Simulation summary

Sr2HfVC2N2 in P6_3/mmc, #194
functional: r2SCAN
theoretical band gap Eg: 0.0 eV

Ga5Ge3 in Pm
functional: r2SCAN
theoretical band gap Eg: 0.0 eV

Mg4Fe4Co2AlGe6 in Cmm2
functional: r2SCAN
theoretical band gap Eg: 0.0 eV

CrNb5O6 in P4/mmm, #123
functional: PBEsol
theoretical band gap Eg: 0.0 eV

ThCuAsSe in Pnma
functional: HSE06
theoretical band gap Eg: 0.4 eV

Ge2MoN4 in R3m
functional: r2SCAN
theoretical band gap Eg: 0.9 eV

Zr3Pt4Sb4 in I-42m, #121
functional: HSE06
theoretical band gap Eg: 1.4 eV

HfCu23Al8 in Fm-3m, #225
functional: r2SCAN
theoretical band gap Eg: 0.0 eV

In2SiTe5 in C2
functional: HSE06
theoretical band gap Eg: 1.2 eV

TiMnB4 in Pbam
functional: HSE06
theoretical band gap Eg: 0.0 eV

Ga7Al4As11 in P3m1, #156
functional: HSE06
theoretical band gap Eg: 1.6 eV

Nb2PdSn2 in C2/m, #12
functional: r2SCAN
theoretical band gap Eg: 0.0 eV